Calculated properties

aniline adsorbed on a free sheet of graphene, not dissociated, surface concentration 0.77E14 cm-2 by r²SCAN+rVV10 => shortest non-bonded adsorbate C to surface C distance 3.30 Å
bare AlN(10-10), C atom (in CH3AlCl; bonded to 3 H and Al) of reacted AlMe2Cl (split into CH3AlCl (on Al and N) and CH3 (on Al)), coverage 1.08 per nm² by PBEsol ΔSCF on r²SCAN+rVV10 geometries (remark: not checked against measurements; other products may be lower) => C 1s CLS (reference: C bonded to 3 H and Al in AlMe2Cl gas) -1.51 eV
Cu (#225), I–vacancy complex, I coordinated by 12 Cu, vacancy formation energy included, I referenced to gas-phase I2 by r²SCAN (remark: not checked against measurements) => solution energy without ZPE correction 2.95 eV, zero-point-corrected energy of solution ΔE$_{sol}$ 2.97 eV
Ga$_{0.75}$Sc$_{0.25}$N, layered hexagonal, buckling suppressed by constraint, Lu dopant on 16.7% of cation sites, unstressed, disorder represented by a single Ga$_{28}$Sc$_{12}$Lu$_8$N$_{48}$ quasirandom cell by DFT-LDA (remark: not checked against measurements) => a lattice parameter 3.484 Å, lattice constant c 4.538 Å
interstitially incorporated Al in amorphous Ru$_{37}$Ta$_{37}$N$_{26}$, inserted into the largest voids, then relaxed, average over sites by RPBE on r²SCAN geometries (remark: not checked against measurements; a learned potential made the glass) => solution energy with bulk aluminum as the reference state 0.11 eV
InGaZnO$_4$ (#10), $\mathrm{Fe_{Ga}}$, Ga and Zn ordered in rows, charge +1, spin 2, about Cs symmetry, nucleus: O with 1 Fe at 1.81 Å and 3 In at 2.33 to 2.34 Å, 1.81 Å from the atom with the most spin by DD-PBE0 on HSE06 geometries => isotropic ¹⁷O HFCC -4.79 MHz, ¹⁷O dipolar hyperfine coupling T (A∥ = a$_{iso}$ + 2T) 6.10 MHz, ¹⁷O quadrupole coupling constant -6.08 MHz, spin density integrated over the atom's Voronoi cell -0.004 electrons
fifth transition state in the aqueous cleavage of the Si-N bond of Si(NHSiH3)(NH2)2-NHSiH3 (a cluster model of silicon nitride) by acid hydrolysis with H3O⁺, 3 further explicit waters, etchant at 1 mol/L, associative path; at this point: Si-N breaks by ωB97M-V/SMD//B3LYP-D4 => Wiberg index of the scissile Si–N bond to the leaving group 0.18, intrinsic atomic orbital (IAO) charge on the Si center 1.78 e, IAO-derived partial atomic charge on the N being displaced -0.98 e
zinc-blende BP, $\mathrm{Cr_{B}}$, under the most favourable growth conditions for the dopant, Δμ_Cr = -0.47 eV and Δμ_B = -0.37 eV relative to the elemental phases by r²SCAN with HSE06 band edges (remark: not checked against measurements) => formation energy in the +2 charge state with the Fermi level at the valence band maximum 3.62 eV, formation energy in the +1 charge state with the Fermi level at the valence band maximum 2.88 eV, formation energy in the 0 charge state with the Fermi level at the valence band maximum 3.90 eV, formation energy in the -1 charge state with the Fermi level at the valence band maximum 5.65 eV, formation energy in the -2 charge state with the Fermi level at the valence band maximum 8.31 eV, formation energy with the Fermi level at midgap 3.86 eV
anatase (TiO$_2$), diffusion of interstitial Si, path: the lowest for long-range travel, charge +4 by GGA-PBEsol (remark: not checked against measurements) => diffusion energy barrier 1.51 eV, volume of migration, defined as +∂E$_m$/∂p -2.1 Å³, rate of change of the diffusion barrier with equibiaxial tensile strain in the (001) plane -29 meV/%, smallest signed change in migration barrier per unit tensile strain over all orientations, uniaxial stress along [100] -27 meV/%, (∂E$_m$/∂ε)_max over orientations, uniaxial stress along [100], tension positive 3 meV/%
monoclinic (P21/c) Hf0.5Zr0.5O2 with Ba on 3.12% of the cation sites and compensating vacancies on 1.56% of the O sites, clamped to the polar phase's (001) plane at +3% biaxial strain, in its own lowest orientation, one quasi-random Zr16Hf15BaO63 cell by r²SCAN+rVV10 (remark: not checked against measurements) => average clamped static dielectric constant 19.3, out-of-plane static dielectric constant at constant strain, long and twofold axes lying in the film plane 20.9, one third of the trace of the optical dielectric tensor 4.69, minimum principal value of the static relative permittivity tensor at fixed strain 16.5, intermediate principal static dielectric constant at constant strain 20.4, highest principal static relative permittivity at constant strain 21.1
Ni(tmeda)Cl adsorbed on Si-terminated NiSi2(111), tmeda: tetramethylethylenediamine by rev-vdW-DF2 => nearest surface Si distance from adsorbate Ni 2.29 Å, shortest Ni-Ni bond length at the adsorbate/surface interface 2.39 Å, nearest surface Si distance from adsorbate N 2.20 Å, nearest surface Si distance from adsorbate Cl 2.22 Å, max. C-N bond length (adsorbate) 1.49 Å, adsorbate C–C bond length 1.52 Å
(2×2)-O/Ru(0001) (0.25 ML, hcp hollow), I atom (bonded to 3 Ru of the surface; one of 3 alike) of reacted TiI4 (split into ITi (on O and Ru) and 3 × I (on Ru)), coverage 0.99 × 10¹⁴ cm⁻² by r²SCAN ΔSCF on r²SCAN+rVV10 geometries (remark: not checked against measurements; other products may be lower) => core-level I 3d5/2 binding-energy shift (relative to I bonded to Ti in gaseous titanium tetraiodide, after adding the adsorbate-free surface's work function) -1.28 eV, initial-state part of the I 3d5/2 shift (relative to I bonded to Ti in gaseous titanium tetraiodide, after adding the adsorbate-free surface's work function) 1.17 eV, final-state (screening) part of the I 3d5/2 shift (relative to I bonded to Ti in gaseous titanium tetraiodide, after adding the adsorbate-free surface's work function) -2.45 eV
Al$_2$O$_3$-covered Ge(001), O atom (bonded to 2 Al at 1.69 to 1.72 Å with an angle of 130°; 0.9 Å into the amorphous Al2O3 from the interface) in a stack by r²SCAN ΔSCF on HSE06 geometries (remark: atoms' shifts narrowly missed their lab check; one small model of the interface) => oxygen 1s binding energy minus its average over the interior of the amorphous Al$_2$O$_3$ layer -1.80 eV
the gas-phase reaction InMe2(SiH3) → InMe2 + SiH3 by a collision-limit estimate on CCSD(T)//PBE0-D3(BJ) (remark: not checked against measurements) => upper limit of log10 k∞ (k∞ in s⁻¹) at 200 °C -11.3, upper limit of log10 k∞ (k∞ in s⁻¹) at 300 °C -6.3, upper limit of log10 k∞ (k∞ in s⁻¹) at 400 °C -2.8
yttrium-doped wurtzite GaN (33.3% of cation sites), (0001) film, ε$_{xx}$ = ε$_{yy}$ = -2%, single SQS cell (Ga$_{32}$Y$_{16}$N$_{48}$), lowest unconstrained switching pathway found, 48 f.u. switched by DFT-LDA (remark: not checked against measurements) => polarization reversal barrier 57.0 meV per formula unit
clean Si0.75Ge0.25(001)-2×1, band of the Si-Si stretch of SiH bonded to two Cl and Si (mixed with the motion of the slab's own bonds; symmetric Si-Cl stretch of Cl bonded to Si; one mode per cell) at the reacting site after the step SiH2Cl2(g) → SiHCl2* + H* (at the two atoms of one dimer (bare Si and bare Si)), 2.4 nm² surface cell by GGA-PBEsol (remark: the product may have lower forms) => harm. freq. 436 cm^-1
amorphous Si3N4 with 4.3 NH2 and 4.3 NH per nm², reaction [C2H2N3]* + MoCl5 → Cl* + [C2H2N3]MoCl4 at a full inhibitor layer of 1,2,4-triazole (bound by triazole + NH2* → C2H2N3* + NH3; 3.4 per nm²), 1.16 nm² cell, gas at 10 Pa by transition-state theory on HSE06-D3(BJ)//r²SCAN+rVV10 (remark: not checked against measurements; from a constrained structure, not a true saddle; its edge-sharing tetrahedra may be unusually reactive; one patch of a glass that a learned potential made; the slab has a lower form; with estimated vibrations) => E$_a$(from adsorbed state, 400 °C) in the Arrhenius rate law 2.58 eV, log10 of the forward rate constant from the adsorbed state (s⁻¹) at 400 °C -6.1, log10 of the rate constant of the reverse reaction in s⁻¹ at 400 °C 0.2, lg of the reactive collision probability at the surface at 400 °C -13.9
isolated Mo adatom on Co(0001) with 25% Ir in the top layer by r²SCAN+rVV10 (remark: this method missed its lab check on metal adatoms; functionals disagree on its spin; the added element's arrangement is assumed) => adatom adsorption energy, E$_{ads}$ = E(slab+atom) − E(slab) − E(atom) -3.577 eV
dissociation of adsorbed CH$_3$CN into CH$_2$CN* and H* on Si-terminated CoSi$_2$(111) by harmonic transition-state theory on optB88-vdW//rev-vdW-DF2 (remark: the same calculation in rev-vdW-DF2 missed its lab check on barriers) => log₁₀ of the forward rate constant k$_f$ (s⁻¹) at 200 °C -1.2, log₁₀ of the forward rate constant k$_f$ (s⁻¹) at 300 °C 1.2, log₁₀ of the forward rate constant k$_f$ (s⁻¹) at 400 °C 3.0, log10 k$_b$ (s⁻¹ per site, unit coverages) at 300 °C 5.8, base-10 logarithm of the reactive sticking coefficient at 300 °C -6.1
polar orthorhombic (Pca21) ZrO2 with Ga on 3.12% of the cation sites, Sc on 3.12% of the cation sites and compensating vacancies on 1.56% of the O sites, stress-free, one quasi-random Zr30GaScO63 cell by r²SCAN+rVV10 => ECN of O 3.4, average bond length of O 2.135 Å
reaction Mo(CH2CHCH2)(Cp)* → Mo(Cp)* + CH2CHCH2* on Mo(110) by r²SCAN+rVV10//rev-vdW-DF2 (remark: this method puts whole depositions too far uphill) => ΔE$_r$ (each adsorbed species calculated separately) -0.24 eV
AlF$_2$I on Al/Co-terminated CoAl(110) by RPBE//rev-vdW-DF2 (remark: the same calculation in rev-vdW-DF2 missed its lab check; a pose with a barely broken bond is lower; some starts fell apart, so it may be short-lived) => adsorption energy ΔE$_{ads}$ (exothermic negative) -1.12 eV, E$_f$ (vs. Al(s), HF(g), HI(g), H$_2$(g)) -4.36 eV
adsorbed titanium cluster of 4 atoms on clean ZrN(100), most favorable adsorption geometry found, cluster unreacted with the surface by r²SCAN+rVV10 (remark: this method missed its lab check; its magnetic state differs between methods) => cluster binding energy per atom vs. separated adatoms on the surface (positive = bound) 0.98 eV, E_(N−1) + E$_1$ − E$_N$ (adsorbed clusters and isolated adatom) 1.91 eV, formation energy per metal atom (reference: bulk metal) 0.74 eV, energy released per atom on forming the adsorbed cluster from free gas-phase atoms (positive if exothermic) 4.14 eV, E$_{frag}$ (2 + 2 atoms, fragments adsorbed) 1.90 eV
OH-terminated amorphous SiO$_2$ (4.1 OH nm⁻²), C atom (in a molecule with no bond to the surface; bonded to 2 H and 2 C; one of 2 alike) of intact adsorbed trimethyl(pyrrolidino)silane, coverage 0.69 × 10¹⁴ cm⁻² by PBEsol ΔSCF on r²SCAN+rVV10 geometries (remark: not checked against measurements; one small patch, and a learned potential made the glass; the surface is metastable, as it has a lower form; at best metastable, as a reacted form is lower) => core-level C 1s binding-energy shift (relative to C bonded to 2 H and 2 C in gaseous SiMe3(NC4H8)) -0.33 eV